Task: estimate the rev-vdW-DF2 result for a lateral Se divacancy within one Se sublayer of unsupported monolayer 2H-WSe<sub>2</sub> (remark: not checked against measurements).
Answer: E<sub>bind</sub> for neutral pair from neutral constituents (positive = bound) 0.04 eV

Q: What does rev-vdW-DF2 give for gaseous W(C6H6)(CO)3 (from the crystal with space group P21/m, 2 formula units per primitive cell)?
A: The dipole moment magnitude is 6.47 D and the mean distance between bonded tungsten and carbon atoms is 2.227 angstrom.

Task: estimate the r2SCAN result for an O atom (bonded to 2 Ga and 2 Zn; to 2 Ga and 1 Zn without the defect; 3.54 Å from the defect) at an O vacancy (charge 0; the missing O was bonded to 2 In, 1 Ga and 1 Zn; nearest metals Zn at 1.8 Å, In at 1.9 Å, In at 2.7 Å, Ga at 3.3 Å and Ga at 3.5 Å) in amorphous InGaZnO4 (cooled at 270 K/ps) (remark: not checked against measurements; a learned potential made the glass; includes a lasting rearrangement of the glass; with the core hole its sign may differ).
Answer: initial-state O 1s binding energy relative to the average for oxygen in the defect-free film 0.38 eV and initial-state O 1s core-level binding energy shift relative to the same atom in the defect-free structure 0.12 eV

Q: What does PBEsol + a wind-force scattering model give for the migration of a substitutional Pd impurity atom into a neighboring V_Al in Al (Fm-3m) (hop length 2.83 Å, hop vector (0, 0.5, 0.5) in units of the lattice vectors a, b, c) (remark: the same calculation in r2SCAN missed its lab check)?
A: The wind effective valence times resistivity, K, with the current parallel to the atomic jump (negative sign for a wind force along the electron flow) is -245 μΩ·cm.

Q: What does r2SCAN (VASP) give for P_Ge at the (111) extrinsic stacking fault in Ge (Fd-3m) (0 charge state, dopant plus its carrier as at high doping levels, with respect to its bulk site) (remark: not checked against measurements)?
A: The relative energy of the site with local cubic stacking at a distance of 1.2 Å from the middle of the fault is -0.009 eV, the site energy at 2.0 Å from the fault center (hexagonal stacking) is -0.013 eV, the site energy at 4.5 Å from the fault center (hexagonal stacking) is -0.025 eV, the relative energy of the site with local cubic stacking at a distance of 5.3 Å from the middle of the fault is -0.031 eV and the relative energy of the site with local cubic stacking at a distance of 8.6 Å from the middle of the fault is 0.001 eV.

Q: What does harmonic transition-state theory on optB88-vdW//rev-vdW-DF2 give for the reaction CH3* → CH2* + H* on Si-terminated HfSi(210) (axes b < c < a) (remark: the same calculation in rev-vdW-DF2 missed its lab check on barriers)?
A: The decadic logarithm of the forward rate coefficient in s⁻¹ at 200 °C is 5.5, the decadic logarithm of the forward rate coefficient in s⁻¹ at 300 °C is 6.8, the decadic logarithm of the forward rate coefficient in s⁻¹ at 400 °C is 7.8 and the log10 of the reverse reaction rate per site in s⁻¹ at unit coverages and 300 °C is 4.3.

Q: What does HSE06 give for a vacancy on the Zr sublattice in baddeleyite (ZrO<sub>2</sub>) (μ<sub>tot</sub>(q = -1) = 1 μB, μ<sub>tot</sub>(q = -2) = 0 μB, q = -1 in a metastable atomic configuration) (remark: one charge is never the lowest (negative U); such values missed their lab check)?
A: The photoluminescence linewidth at 0 K for recombination of a conduction-band electron with the defect in charge state -1 is 0.53 eV.

Task: estimate the r2SCAN+rVV10 result for a surface N atom (bonded to 2 H and Si, and to Si of the adsorbate; donating 2 H bonds to N; 0.1 Å below the adsorbate-free surface's top heavy atom) beside intact adsorbed Si2Cl6 on β-Si<sub>3</sub>N<sub>4</sub>(0001) termination carrying 6.0 NH<sub>2</sub> + 6.0 NH per nm² (θ = 0.67 nm⁻²).
Answer: shortest N–H bond 1.04 angstrom, largest bond length d(N–H) 1.06 angstrom, N-Si bond distance 1.83 angstrom, N(surface)-Si(adsorbate) bond distance 1.83 angstrom and shortest H···N distance as hydrogen-bond donor 1.73 angstrom

Q: What does r2SCAN + Landauer transport give for phosphorus on the Ru sublattice at the Σ3 (112)[1-10] symmetric tilt grain boundary in RuAl with the CsCl structure (solute coverage of 4.59 nm⁻²) (remark: this method missed its lab check on pure metals' clean boundaries; the solute changed the boundary's structure; may not be converged)?
A: The impurity-induced excess boundary resistance (resistance × area) is 1.51 fΩ m², the areal resistance is 2.16 fΩ m², the mean electron reflection probability is 74.7 % and the Landauer conductance per unit cross-sectional area is 0.3455 ×10¹⁵ S/m².

Q: What does RPBE ΔSCF on r2SCAN+rVV10 geometries give for a surface Ni atom (bonded to 6 Al and 3 Ni, and to S of the adsorbate; 0.1 Å below the adsorbate-free surface's top heavy atom; one of 2 alike) beside adsorbed atomic S on clean NiAl(110) surface (θ = 1.08 nm⁻²) (remark: its lab check passed, but had no case like this)?
A: The BE(Ni 2p3/2) relative to the Fermi edge with single-line experimental calibration is 852.57 eV and the Ni 2p3/2 BE shift from the substrate signal is -0.31 eV.

Task: estimate the BEEF-vdW on rescaled rev-vdW-DF2 geometries result for Br in place of one Co atom 3.8 Å below the Co/Si-terminated CoSi2(110) surface (remark: the same calculation in rev-vdW-DF2 missed its lab check on pure metals).
Answer: ΔE<sub>sub</sub> for μ(Br) = E(HBr gas) − ½ E(H<sub>2</sub> gas) and μ(Co) = E(FM solid Co) 4.39 eV

Q: What does rev-vdW-DF2 give for the dissociation step O<sub>2</sub>(a) → 2 O(a) over Ir(111) with an adlayer of 2.9 CH<sub>2</sub>CHCH<sub>2</sub> per nm² (in-plane cell area 1.03 nm²) (remark: this method missed its lab check on clean surfaces' barriers)?
A: The reaction barrier measured from the adsorbed reactant is 0.07 eV, the E<sub>a</sub>,rev (from separately adsorbed products) is 2.41 eV and the difference in gas-referenced transition-state energy between the covered and clean surfaces (covered − clean) is -0.29 eV.

Task: estimate the r2SCAN+rVV10//rev-vdW-DF2 result for the surface reaction RhF<sub>2</sub>_ads → RhF_ads + F_ads on RhAl(110), Al/Rh termination (remark: this method puts whole depositions too far uphill).
Answer: Δ<sub>r</sub>E for separately adsorbed species 0.25 eV

Q: What does rev-vdW-DF2 with HSE06 band edges give for a Ni interstitial defect in 3C-SiC (F-43m) (chemical potentials referenced to the elemental phases) (remark: a lower state may be missing; not checked against measurements)?
A: The ΔH<sub>f</sub> (E<sub>F</sub> = E<sub>VBM</sub> + E<sub>g</sub>/2) is 3.64 eV and the lowest-formation-energy charge state at midgap is 0.00 e.

Q: What does PBE0-D3(BJ)/SMD//B3LYP-D4 give for the oxidative attack of Br<sub>2</sub> on the Ga–As bond of the Ga(OH)<sub>2</sub>(H<sub>2</sub>O)–AsH<sub>2</sub> cluster model of GaAs in water (stepwise oxidation mechanism, 3 additional explicit waters, etchant concentration 1 mol/L) (remark: this method missed its lab check; no saddle was found, so a constrained structure stands in for it; includes the metal's uptake of water; the metal may hold too few waters)?
A: The Gibbs energy of the first transition state relative to the separated reactants (As-Br forms and Br-Br breaks, 25 °C) is 3.3 kJ/mol.

Q: What does r2SCAN give for Pt on Hf's site in HfZrO4 (Pc) (net spin 0 μB at charge 0 and 1 μB at charge -1) (remark: the host also self-traps holes; such values missed their lab check)?
A: The PL band width W(0 K) for hole capture by the -1 state is 0.46 eV.